According to DFT (PBEsol), orthorhombic perovskite magnesium metagermanate has an effective mass of electrons of 0.38 m0.